{"compound": "non-crystalline SiO₂ with 4.1 surface OH groups per square nanometer", "system": "RuO4 adsorbed on a full inhibitor layer of 2,2,6,6-tetramethyl-3,5-heptanedione (enol) (bound by Hthd + OH* → C11H19O2* + H2O; 1.4 per nm²), less one molecule per cell,, 1.45 nm² supercell, gas pressure 10 Pa", "method": "transition-state theory on optB88-vdW//r²SCAN+rVV10", "remark": "not checked against measurements; one patch of a glass that a learned potential made; the slab has a lower form; with estimated vibrations", "log10 of the equilibrium fractional coverage by the intact molecule at 250 °C, ignoring reactions": -6.0}
{"compound": "NH₂/NH-terminated amorphous Si₃N₄ (4.3 NH₂/nm², 4.3 NH/nm²)", "system": "Mo(CO)6 adsorbed on a full inhibitor layer of acetic acid (bound by AcOH + NH2* → C2H3O2* + NH3; 4.3 per nm²), 1.16 nm² supercell, gas pressure 10 Pa", "method": "transition-state theory on HSE06-D3(BJ)//r²SCAN+rVV10", "remark": "not checked against measurements; one patch of a glass that a learned potential made; the slab has a lower form; with estimated vibrations", "log10 of the equilibrium fractional coverage by the intact molecule at 250 °C, ignoring reactions": -7.2}
{"compound": "clean Mo(110)", "system": "Mo(CO)6 adsorbed on a full inhibitor layer of butanal (bound by butanal → C4H7O* + ½ H2; 5.9 per nm²), less one molecule per cell,, 1.54 nm² supercell, gas pressure 10 Pa", "method": "transition-state theory on rev-vdW-DF2//r²SCAN+rVV10", "remark": "not checked against measurements; with estimated vibrations", "log10 of the equilibrium fractional coverage by the intact molecule at 250 °C, ignoring reactions": -10.3}
{"compound": "non-crystalline HfO₂ with 6.7 surface OH groups per square nanometer", "system": "(cyclopentadienyl)tris(dimethylamido)hafnium adsorbed on a full inhibitor layer of methanesulfonic acid (bound by MeSO3H + OH* → CH3SO3* + H2O; 4.2 per nm²), less one molecule per cell,, 1.19 nm² supercell, gas pressure 10 Pa", "method": "transition-state theory on rev-vdW-DF2//r²SCAN+rVV10", "remark": "not checked against measurements; one patch of a glass that a learned potential made; the reference layer relaxed to a lower form; with estimated vibrations", "log10 of the equilibrium fractional coverage by the intact molecule at 250 °C, ignoring reactions": -9.0}
{"compound": "bare Ru(0001)", "system": "tetrakis(dimethylamido)hafnium adsorbed on a full inhibitor layer of bis(dimethylamino)dimethylsilane (bound by SiMe2(NMe2)2 → SiC6H17N2* + ½ H2; 1.9 per nm²), 1.57 nm² cell, gas at 10 Pa", "method": "transition-state theory on rev-vdW-DF2//r²SCAN+rVV10", "remark": "not checked against measurements; with estimated vibrations", "log10 of the equilibrium fractional coverage by the intact molecule at 250 °C, ignoring reactions": -10.5}
{"compound": "clean (100)-oriented TiN surface", "system": "methanesulfonic acid adsorbed, 1.16 nm² supercell, gas pressure 10 Pa", "method": "transition-state theory on r²SCAN+rVV10", "remark": "not checked against measurements", "log10 of the equilibrium fractional coverage by the intact molecule at 250 °C, ignoring reactions": -4.2}
{"compound": "non-crystalline Ta₂O₅ with 4.7 surface OH groups per square nanometer", "system": "tricarbonyl(trimethylenemethane)ruthenium adsorbed on a full inhibitor layer of acetylacetone (enol) (bound by Hacac + OH* → C5H7O2* + H2O; 3.1 per nm²), 1.27 nm² supercell, gas pressure 10 Pa", "method": "transition-state theory on HSE06-D3(BJ)//r²SCAN+rVV10", "remark": "not checked against measurements; one patch of a glass that a learned potential made; the slab has a lower form; with estimated vibrations", "log10 of the equilibrium fractional coverage by the intact molecule at 250 °C, ignoring reactions": -7.4}
{"compound": "unpassivated, adsorbate-free p(2x2) Ge(100) with asymmetric surface dimers", "system": "PH3 adsorbed, 1.28 nm² supercell, gas pressure 10 Pa", "method": "transition-state theory on optB88-vdW//r²SCAN+rVV10", "remark": "not checked against measurements", "log10 of the equilibrium fractional coverage by the intact molecule at 250 °C, ignoring reactions": -3.7}
{"compound": "(2×1)-reconstructed Si(100) with each dimer capped by one OH and one H (OH groups all on the same side of the row)", "system": "MoO2Cl2 adsorbed on a full inhibitor layer of (dimethylamino)trimethylsilane (bound by SiMe3(NMe2) + H* → SiC3H9* + C2H7N; 3.4 per nm²), 1.18 nm² supercell, gas pressure 10 Pa", "method": "transition-state theory on r²SCAN+rVV10", "remark": "not checked against measurements; with estimated vibrations", "log10 of the equilibrium fractional coverage by the intact molecule at 400 °C, ignoring reactions": -10.9}
{"compound": "clean W(110)", "system": "tetrakis(ethylmethylamido)hafnium adsorbed on a full inhibitor layer of butanal (bound by butanal → C4H7O* + ½ H2; 4.0 per nm²), 1.48 nm² supercell, gas pressure 10 Pa", "method": "transition-state theory on rev-vdW-DF2//r²SCAN+rVV10", "remark": "not checked against measurements; with estimated vibrations", "log10 of the equilibrium fractional coverage by the intact molecule at 250 °C, ignoring reactions": -11.9}
{"compound": "a-MoO₃ with 4.1 OH/nm² (Mo native oxide model)", "system": "MoCl5 adsorbed on a full inhibitor layer of butanethiol (bound by BuSH + OH* → C4H9S* + H2O; 4.1 per nm²), less one molecule per cell,, 1.46 nm² supercell, gas pressure 10 Pa", "method": "transition-state theory on optB88-vdW//r²SCAN+rVV10", "remark": "not checked against measurements; one patch of a glass that a learned potential made; with estimated vibrations", "log10 of the equilibrium fractional coverage by the intact molecule at 400 °C, ignoring reactions": -6.0}
{"compound": "amorphous Al2O3 with 7.2 OH per nm²", "system": "tetrakis(dimethylamido)hafnium adsorbed on a full inhibitor layer of (dimethylamino)trimethylsilane (bound by SiMe3(NMe2) + H* → SiC3H9* + C2H7N; 2.7 per nm²), less one molecule per cell,, 1.11 nm² cell, gas at 10 Pa", "method": "transition-state theory on HSE06-D3(BJ)//r²SCAN+rVV10", "remark": "not checked against measurements; one patch of a glass that a learned potential made; the slab has a lower form; with estimated vibrations", "log10 of the equilibrium fractional coverage by the intact molecule at 250 °C, ignoring reactions": -5.1}
{"compound": "clean C54-TiSi₂(001)", "system": "tetrakis(dimethylamido)hafnium adsorbed on a full inhibitor layer of (dimethylamino)trimethylsilane (bound by SiMe3(NMe2) → SiC3H9* + C2H6N*; 1.3 per nm²), 1.57 nm² supercell, gas pressure 10 Pa", "method": "transition-state theory on r²SCAN+rVV10", "remark": "not checked against measurements; the slab has a lower form; with estimated vibrations", "log10 of the equilibrium fractional coverage by the intact molecule at 250 °C, ignoring reactions": -9.2}
{"compound": "non-crystalline TiO₂ with 4.1 surface OH groups per square nanometer", "system": "H2O adsorbed on a full inhibitor layer of 3-hexyne (bound by hexyne + H* → C6H11*; 2.7 per nm²), 1.46 nm² supercell, gas pressure 10 Pa", "method": "transition-state theory on ωB97M-V//r²SCAN+rVV10", "remark": "r2SCAN+rVV10 missed its lab check on layers' densities and losses; one patch of a glass that a learned potential made", "log10 of the equilibrium fractional coverage by the intact molecule at 250 °C, ignoring reactions": -4.4}
{"compound": "clean Cu(111)", "system": "tricarbonyl(2,3-dimethylbutadiene)ruthenium adsorbed on a full inhibitor layer of 3-hexyne (bound by hexyne → C6H9* + ½ H2; 2.7 per nm²), less one molecule per cell,, 1.48 nm² supercell, gas pressure 10 Pa", "method": "transition-state theory on optB88-vdW//r²SCAN+rVV10", "remark": "not checked against measurements; with estimated vibrations", "log10 of the equilibrium fractional coverage by the intact molecule at 250 °C, ignoring reactions": -5.5}
{"compound": "amorphous Si₂N₂O (1.7 NH₂/nm², 3.4 OH/nm², 3.4 NH/nm²)", "system": "tetrakis(ethylmethylamido)hafnium adsorbed, 1.18 nm² supercell, gas pressure 10 Pa", "method": "transition-state theory on optB88-vdW//r²SCAN+rVV10", "remark": "not checked against measurements; crowded by its periodic images; one patch of a glass that a learned potential made; the slab has a lower form", "log10 of the equilibrium fractional coverage by the intact molecule at 250 °C, ignoring reactions": -4.1}